Calculated properties

When Zr2TaNb2Fe (space group C2/m) is calculated with BEEF-vdW, the ΔHf is -0.06 eV/atom.

We ran HSE03+SOC on ordered Ta0.5Nb2.5B4 (space group C2) and found that its calculated band gap Eg is 0.00 eV.

When a (100)-oriented Zn3Se2Te surface (space group I-4m2) (t_film = 6.1 Å) is calculated with r²SCAN+SOC, the electron affinity is 3.55 eV.

We ran HSE06 hybrid DFT on a Cd substitutional on Fe (CdFe) in La2FeAlO6 (space group C2/m) (1-in-4 replacement) (remark: not the ground state) and found that its calculated max. energy gap near EF is 1.750 eV, its calculated energy gap between occupied and unoccupied states is 1.750 eV and its maximum spin magnetic moment on a single atom is 4.146 Bohr magnetons.

We ran r2SCAN meta-GGA on a Tl substitutional on Ga (TlGa) in Zr2Pt2GaBi (space group I-42d) (1-in-4 replacement) and found that its energy of substitution is 1.01 eV.

When P substituting for S (site 3 of 4) in W2MoVS8 (space group Imm2) (1 in 16) is calculated with DFT-LDA, the electronic DOS in a window of about ±0.4 eV centered on the Fermi energy is 0.422 states/eV per atom.

We ran r²SCAN-L on a neutral Ti vacancy in Ti2NbSn (space group Fm-3m) (32-atom cell) and found that its electronic DOS in a window of about ±0.4 eV centered on the Fermi energy is 0.838 states/eV per atom.

When a (0001)-oriented Cu3Si surface (space group P6_3/mmc) (t_film = 6.1 Å) is calculated with HSEsol (remark: doubtful), the electronic DOS in a window of about ±0.2 eV centered on the Fermi energy is 0.269 states/eV per atom.